PBE gives a free-standing 2D crystal of W3SeS5 (remark: doubtful: it includes the strain energy of another functional's geometry) an alloy formation energy referenced to the corresponding WSe2 and WS2 sheets of -0.023 meV/atom.
PBEsol gives a free-standing 2D crystal of WSeS (remark: doubtful: the cell and its end members may not have kept one structure) an alloy formation energy referenced to the corresponding WSe2 and WS2 sheets of -1.278 meV/atom.